vdW-DF-cx gives the (110) surface plane of Sc4AsSe4 in I4/m, No. 87 (6.0 Å film) a surface energy σ of 1.16 J m⁻².
DFT-r2SCAN gives the (100) surface plane of SrAu2Zn2 in P4/nmm, No. 129 (6.8 Å film) (remark: doubtful: the k-mesh, or the interpolation on it, may be too coarse) a DOS within ~0.2 eV of EF of 0.353 states/eV per atom.